a (111) superlattice of perovskite BaTiO3 and CaTiO3, 2 and 2 cation planes in turn, stress-free, space group R3, pseudocubic axes a ≤ b ≤ c by PBEsol on r2SCAN+rVV10 geometries (remark: not checked against measurements) -> avg. Ba Born effective charge (BEC, aa component) 2.76 e, mean Born effective charge Z*_bb of Ba 2.76 e, mean barium Born dynamical charge along c 2.76 e, avg. Ca Born effective charge (BEC, aa component) 2.55 e, mean Born effective charge Z*_bb of Ca 2.55 e, mean calcium Born dynamical charge along c 2.55 e
(111)-oriented BaTiO3/BaSnO3 perovskite superlattice, 1 and 1 cation planes in turn, stress-free, space group Fm-3m, pseudocubic axes a ≤ b ≤ c by PBEsol on r2SCAN+rVV10 geometries (remark: not checked against measurements) -> avg. Ba Born effective charge (BEC, aa component) 2.79 e, mean Born effective charge Z*_bb of Ba 2.79 e, mean barium Born dynamical charge along c 2.79 e, avg. Sn Born effective charge (BEC, aa component) 5.28 e, mean Born effective charge Z*_bb of Sn 5.28 e, mean tin Born dynamical charge along c 5.28 e
BaTiO3-based perovskite alloy with 6 Sr on the Ba sublattice and 6 Hf on the Ti sublattice per 8 formula units, Cc (No. 9), one stress-free SQS cell, pseudocubic setting with a ≤ b ≤ c by PBEsol on r2SCAN+rVV10 geometries (remark: not checked against measurements) -> avg. Ba Born effective charge (BEC, aa component) 2.70 e, mean Born effective charge Z*_bb of Ba 2.70 e, mean barium Born dynamical charge along c 2.72 e, avg. Sr Born effective charge (BEC, aa component) 2.58 e, mean Born effective charge Z*_bb of Sr 2.58 e, mean strontium Born dynamical charge along c 2.53 e
O-deficient perovskite BaTiO3 with 1 O-site vacancy and 2 O-site N per 8 f.u., most stable configuration found, fully relaxed, P1 symmetry, pseudocubic a ≤ b ≤ c by PBEsol on r2SCAN+rVV10 geometries (remark: not checked against measurements) -> avg. Ba Born effective charge (BEC, aa component) 2.70 e, mean Born effective charge Z*_bb of Ba 2.71 e, mean barium Born dynamical charge along c 2.88 e, avg. Ti Born effective charge (BEC, aa component) 6.43 e, mean Born effective charge Z*_bb of Ti 5.98 e, mean titanium Born dynamical charge along c 5.39 e
perovskite BaZrO3 with 1 Mg and 1 W both substituting for Zr per 8 formula units, most favorable arrangement found, cell and ions relaxed, space group C2/m, referred to pseudo-cubic axes a ≤ b ≤ c by PBEsol on r2SCAN+rVV10 geometries (remark: not checked against measurements; its symmetry isn't settled) -> avg. Ba Born effective charge (BEC, aa component) 2.75 e, mean Born effective charge Z*_bb of Ba 2.75 e, mean barium Born dynamical charge along c 2.80 e, avg. Zr Born effective charge (BEC, aa component) 6.04 e, mean Born effective charge Z*_bb of Zr 6.04 e, mean zirconium Born dynamical charge along c 6.12 e